Simulation summary

| Crystal | Symmetry | Functional | Remark | Formation energy [eV atom⁻¹] | experiment |
|---|---|---|---|---|---|
| C$_2$H$_{14}$F$_4$O$_5$SeZr | P-1, #2 | HSE06+D3(BJ) | - | -1.3 | - |
| CoIr$_2$Ta | Amm2, #38 | HSE | - | -0.5 | - |
| In$_2$AuTi$_3$ | P4/mmm, #123 | r²SCAN | - | -0.3 | - |
| Co$_2$C | P-31m, #162 | PET-OMat-S (machine-learned potential) | - | 0.1 | Co2C (Pnnm): formation enthalpy 16.7 kJ/mol (298 K) |
| Cr$_2$V$_5$Zr | I4/mmm, #139 | GGA-PBEsol | - | 0.2 | - |
| CaNiO2 | P4/mmm | GGA-PBEsol | - | -1.7 | - |
| CuGaSiSe4 | Aem2 | PET-OMat-S (machine-learned potential) | - | -0.4 | - |
| TaY$_3$S$_7$ | Cmcm, #63 | r²SCAN | - | -1.9 | - |
| Zr$_4$VS$_6$Se$_4$ | P3m1, #156 | rVV10 | - | -1.4 | - |
| BaAgLiSe2 | Cmme | GGA-PBEsol | - | -1.1 | - |
| InAlHgS$_2$Te$_2$ | C2, #5 | PBEsol+D3(BJ) | - | -0.5 | - |
| LiNbIrAl | F-43m | optB86b-vdW | - | -0.7 | - |
| SnCo$_4$Fe$_8$Ge$_3$ | P-43m, #215 | SevenNet-l3i5 (machine-learned potential) | - | -0.1 | - |
| BaSrAu3Al4As | Pmm2 | r²SCAN+SOC | - | -0.7 | - |
| BiScMg | P4/nmm, #129 | WC | doubtful: it includes the strain energy of another functional's geometry | -0.4 | - |
| InNb$_2$Hf | P4/mmm, #123 | r²SCAN | - | -0.1 | - |
| Pt$_2$V$_2$TiTa$_3$ | I4mm, #107 | DFT-LDA | doubtful: it includes the strain energy of another functional's geometry | -0.4 | - |
| TiBaH$_4$ | R-3m, #166 | MACE-MPA-0 (machine-learned potential) | - | -0.3 | - |
| Al$_3$InP$_3$N | Pmm2, #25 | GGA-PBEsol | - | -0.5 | - |
| Ti$_2$Ge$_3$ | C2/m, #12 | GGA-PBEsol | - | -0.5 | - |
| C$_{42}$H$_{24}$N$_{16}$O$_2$ | P-1, #2 | optB86b-vdW | doubtful: it includes the strain energy of another functional's geometry | 0.1 | - |
| AlBi2FeO6 | P4/mmm | r²SCAN | - | -1.7 | - |
| NaPdAu3C6N6 | P312 | vdW-DF2 | doubtful: it includes the strain energy of another functional's geometry | 0.1 | - |
| InCu$_2$AgAu$_2$ | P3m1, #156 | r²SCAN | doubtful: it includes the strain energy of another functional's geometry | 0.0 | - |